First-principles data

CH3NHCH2 adsorbed on Ni-terminated δ-Ni2Si(100) (axes b < a < c)
functional: rev-vdW-DF2
net atoms-in-molecules (AIM) charge of the adsorbate: -0.14 e
Δφ on adsorption at 1.05 nm² per adsorbate: -0.73 eV
maximum harmonic vibrational wavenumber of the adsorbate: 3335 cm-1

H adatom on Ir(111) precovered with 13.6 F atoms per nm², in-plane cell area 1.03 nm²
functional: rev-vdW-DF2
net atoms-in-molecules (AIM) charge of the adsorbate: 0.05 e
change in surface work function after adsorption: -0.03 eV
maximum harmonic vibrational wavenumber of the adsorbate: 2149 cm-1

atomic Cl adsorbed on amorphous Si3N4 with 4.3 F and 4.3 NH per nm², surface coverage 0.86 /nm²
functional: r²SCAN+rVV10
remark: one small patch, and a learned potential made the glass; the surface is metastable, as it has a lower form; a bond of the surface opens
net QTAIM charge of the adsorbate: -0.78 e
vacuum level shift upon adsorption: 0.28 eV
modulus of the adsorbate's Hirshfeld-projected spin magnetic moment: 0.00 μ_B

atomic Ni adsorbed on Ni/Si-terminated NiSi(111) precovered with 13.0 Si per nm², in-plane cell area 1.16 nm²
functional: rev-vdW-DF2
net atoms-in-molecules (AIM) charge of the adsorbate: -0.39 e
change in surface work function after adsorption: 0.12 eV
maximum harmonic vibrational wavenumber of the adsorbate: 219 cm-1